Computed values

crystal  symmetry  system  method  remark  E$_{f}$ [eV]
SiSn  P3m1  neutral Sn vacancy defect (site 1 of 3), Si-rich environment, 24 atoms per supercell  revPBE  doubtful: it includes the strain energy of another functional's geometry  1.6
willemite-II Si$_{3}$N$_{4}$  -  neutral Li interstitial defect, 28-atom cell, μ$_{i}$ = μ$_{i}$(pure element)  revPBE  doubtful: it includes the strain energy of another functional's geometry  4.9
alpha-AlF$_{3}$  R$\bar{3}$c  neutral F interstitial, Al-rich environment, 32 atoms per supercell  PBEsol+D3(BJ)  doubtful: it includes the strain energy of another functional's geometry  6.0
Al$_{2}$PAs  R3m  neutral Al vacancy defect (next to 1 As and 3 P), -1% equibiaxial strain in (0001) ∥ cubic {111}, supercell size: 28 atoms, pure elemental reservoirs  MACE-MPA-0 (machine-learned potential)  -  3.7